Calculated properties

the gas-phase dissociation Ni(EtCp)H⁺ → NiH⁺ + EtCp / ωB97M-V//ωB97X-D3(BJ) (remark: not checked against measurements) / dissociation energy D_0 3.67 eV
dissociation of gaseous ReO₃F⁺ into ReO₃ and F⁺ / ωB97M-V//ωB97X-D3(BJ) (remark: not checked against measurements) / dissociation energy D_0 10.53 eV
anion dissociation ((SiF₃)₂O⁻ → SiF₃OSiF₂ + F⁻, gas phase), parent molecule: hexafluorodisiloxane / ωB97M-V//ωB97X-D3(BJ) (remark: not checked against measurements; the ion is at best metastable) / dissociation energy D_0 3.64 eV
the gas-phase dissociation GeCl2(OtBu)⁺ → GeCl2⁺ + OtBu / ωB97M-V//ωB97X-D3(BJ) (remark: not checked against measurements; the ion is at best metastable) / dissociation energy D_0 4.12 eV